Calculated properties

triclinic calcium gold fluoride (CaAuF5) [P-1], +1% biaxial strain in the (001) plane
functional: r2SCAN
low-frequency dielectric constant: 5.6

NbRuSi [P-6m2], +2% biaxial strain in the (10-10) plane
functional: PBEsol
mean atomic volume: 14.9 Å3/atom

tetragonal B2CSe [I-42d]
functional: HSE06
computed E_g^dir: 1.587 eV
hole conductivity effective mass (directional harmonic mean): 0.331 m0

rhombohedral ordered Cd0.75Zn0.25S0.5Te0.5 [R3m]
functional: r2SCAN
mean atomic volume: 28.4 Å3/atom

CsYLuF7 [Amm2]
functional: PBEsol
Hill-averaged shear modulus G_H: 31.22 GPa
isotropic Young's modulus in the Voigt–Reuss–Hill (VRH) scheme: 80.89 GPa
Poisson's ratio (Voigt–Reuss–Hill average): 0.296
longitudinal wave velocity of the polycrystalline aggregate: 4.572 km s⁻¹
v_t (polycrystal): 2.463 km s⁻¹

tetragonal potassium lithium copper oxide (KLi2CuO2) [I4/mmm]
functional: SOGGA
mean atomic volume: 12.7 Å3/atom

Ba2CaSe3 [P-3m1]
functional: SevenNet-l3i5 (machine-learned potential)
C44: 22.68 GPa
Poisson's ratio (Voigt–Reuss–Hill average): 0.284
longitudinal wave velocity of the polycrystalline aggregate: 3.687 km s⁻¹
v_t (polycrystal): 2.023 km s⁻¹
Debye temperature Θ_D from the average sound velocity: 208.2 K

orthorhombic titanium tungsten oxide (TiWO5) [Amm2]
functional: r2SCAN
crystallographic density D_x: 5.729 g/cm^3
average distance from each atom to its closest neighbor: 1.875 Å
unit-cell edge length a: 3.753 Å
cell length b: 3.787 Å
unit cell dimension c: 12.71 Å
avg. NN distance at the Ti site (6 neighbors): 1.997 Å

hexagonal BaAu3Ag2 intermetallic [P6/mmm]
functional: LDA
remark: doubtful: it includes the strain energy of another functional's geometry
ΔE_f: -0.33 eV per atom

rhombohedral CsSbSTe [R3m]
functional: LDA
ΔE_f: -0.65 eV per atom

triclinic ordered AgInSe0.5S0.5Te [P1]
functional: MS-PBEl
ΔE_f: -0.32 eV per atom

rhombohedral LaNiZnGa intermetallic [R3m]
functional: r2SCAN
density of states within about 0.2 eV of the Fermi energy: 0.797 states/eV per atom
Fermi velocity averaged over the Fermi surface: 3.297 10⁵ m/s
intraband plasma frequency ω_p (isotropic average): 4.106 eV
unscreened plasma energy in the basal plane: 4.525 eV
c-axis Drude plasma frequency: 3.101 eV
mean ρ_0 × λ over crystal directions: 12.57 10⁻¹⁶ Ω m²

trigonal Ag2GaAl2 intermetallic [P-3m1]
functional: PBEsol
mean atomic volume: 17.8 Å3/atom

orthorhombic ordered TlOCl0.5I0.5 [Pmm2], +3.6% biaxial strain in the (001) plane
functional: r2SCAN+D3(BJ)
remark: doubtful: the gap is so narrow that the bands may be crossed or inverted
computed E_g^dir: 0.267 eV

hexagonal SrMgOTe [P6_3mc]
functional: vdW-DF2
CBM effective mass: 0.26 m0

cubic ordered Sn0.5Ge2.5N4 [F-43m]
functional: HSE06
computed E_g^dir: 3.133 eV

PdTeSe [P3m1]
functional: PBEsol
mean atomic volume: 21.4 Å3/atom

RbCsCd2As2 [P-3m1], on the lattice of RbCsZn2As2
functional: HSE06
computed E_g^dir: 0.656 eV

orthorhombic ordered Na2AuP0.5Sb0.5 [Amm2]
functional: LDA
computed band gap: 0.19 eV

tetragonal SrMg2InSn intermetallic [I4mm]
functional: HSE06
lowest zone-centre optic mode frequency (negative when imaginary): 72.46 cm⁻¹

cubic YAgZn2 intermetallic [Fm-3m]
functional: PET-OMat-S (machine-learned potential)
bulk modulus: 72 GPa

cubic Hf3N4 [I-43d], +3% uniaxial strain along [110], other dimensions held
functional: HISS
computed E_g^dir: 2.438 eV
E_strain: 9.536 meV per atom
longitudinal stress in uniaxial tension (+) or compression (−): 8.107 GPa
expt.: unstrained Hf3N4 (cubic (c-Hf3N4), I-43d): band gap = 1.8 eV

SiN2 [Pa-3], +1% uniaxial strain along [110]
functional: r2SCAN
crystallographic density D_x: 4.223 g/cm^3
average distance from each atom to its closest neighbor: 1.613 Å
shortest Si–X distance (X in the first shell): 1.890 Å
maximum first-shell Si–neighbour separation r_max: 1.906 Å
mean ε_trans: -0.100 %

monoclinic Mg3Zn3GeO8 [C2/m]
functional: PBEsol
v_t (polycrystal): 3.963 km s⁻¹
Debye temperature Θ_D from the average sound velocity: 608.5 K

Cu3Au-type Pt3Sn, -0.5% biaxial strain in the (111) plane
functional: HSE06
lowest zone-centre optic mode frequency (negative when imaginary): 93.30 cm⁻¹

monoclinic MgZnHg4Se4Te2 [Cm], at 8 GPa
functional: PET-MAD-S 1.6 (machine-learned potential)
mean atomic volume: 24.8 Å3/atom

tetragonal Ba3SiSe5 [I4/mcm]
functional: M06-2X
computed band gap: 4.61 eV
expt.: Ba3SiSe5 (orthorhombic, Pnma): band gap = 2.58 eV

tetragonal VIr2Rh intermetallic [P4/mmm], +2% biaxial strain in the (110) plane
functional: PBEsol
density of states within about 0.2 eV of the Fermi energy: 0.573 states/eV per atom
Fermi velocity averaged over the Fermi surface: 4.666 10⁵ m/s
E_strain: 23.51 meV per atom
mean in-plane normal stress in the tension-positive convention: 13.36 GPa

K2Na2OSe [P4mm], +1.6% biaxial strain in the (100) plane
functional: PET-OMat-S (machine-learned potential)
E_strain: 1.901 meV per atom
mean in-plane normal stress in the tension-positive convention: 0.767 GPa

orthorhombic BiInSb2S6 [Imm2]
functional: PET-OMAD-S (machine-learned potential)
remark: without LO-TO splitting
highest optical phonon frequency at Γ: 283 cm⁻¹

cubic Sr3CaSO3 [Pm-3m]
functional: SG4
highest phonon frequency at q = 0 for the cell used in the calculation: 355.7 cm⁻¹
Poisson's ratio (Voigt–Reuss–Hill average): 0.225
longitudinal wave velocity of the polycrystalline aggregate: 5.847 km s⁻¹
v_t (polycrystal): 3.482 km s⁻¹
Debye temperature Θ_D from the average sound velocity: 427.9 K

tetragonal OF2 [I4_1/amd], at 0.5 GPa
functional: r2SCAN+D3(BJ)
lowest zone-centre optic mode frequency (negative when imaginary): 16.96 cm⁻¹